crystal  symmetry  theory  remark  formation enthalpy [eV atom⁻¹]
triclinic ZrTiS6  P-1  BEEF-vdW  doubtful: it includes the strain energy of another functional's geometry  -1.15
monoclinic La3Cu2Sn4  C2/m  PBEsol  -  -0.66
rhombohedral Pd3Ni2AgIn2  R3m  r²SCAN+rVV10  doubtful: it includes the strain energy of another functional's geometry  -0.20
trigonal MoSn2S6  P-31m  vdW-DF  -  -0.64
SnWO5  C2  HSE06  doubtful: it includes the strain energy of another functional's geometry  -1.83
orthorhombic Sr3PtAl2InSb2  Amm2  PET-OMAD-S (machine-learned potential)  -  -0.74
tetragonal TaRu5Si4  P4/mmm  r²SCAN+SOC  doubtful: it includes the strain energy of another functional's geometry  -0.62
trigonal VSn3S4Te4  P3m1  rVV10  -  -0.27
Mg2CdGeO4  Cm  r2SCAN  doubtful: it includes the strain energy of another functional's geometry  -1.78
orthorhombic Fe3Co3Pt2  Pmm2  r2SCAN  -  -0.13
cubic CaPbY4O8  F-43m  LDA  -  -3.42
hexagonal RbIn2TlSe4  P-6m2  rMS-RPBEl  -  -0.60
orthorhombic Mg2MnSe3  Imm2  PET-OMat-S (machine-learned potential)  -  -0.97
monoclinic PtGe2O4  P2_1/c  optB88-vdW  doubtful: it includes the strain energy of another functional's geometry  -1.08
trigonal Mg3Pb3Se5Te  P3m1  PBEsol  -  -0.68
rhombohedral In4C3  R-3m  SOGGA  -  1.00
orthorhombic NbWRe2Te8  Pmm2  MS0  doubtful: it includes the strain energy of another functional's geometry  -0.07
orthorhombic Hf3TaSiGe  Aem2  HSE06  doubtful: it includes the strain energy of another functional's geometry  -0.72
monoclinic In2AlPAs2  Pm  r2SCAN  -  -0.45
trigonal Cs2TcF6  P-3m1  r2SCAN  -  -2.66
orthorhombic Ru2Cu7  Immm  r2SCAN  -  0.08
tetragonal Pd2AuTl  P4_2/mmc  PBEsol  -  -0.15
Pb2SSe  I41/amd  mBEEF  doubtful: it includes the strain energy of another functional's geometry  -0.54
tetragonal Na2ZnTiTe4  I-4  PBEsol  -  -0.57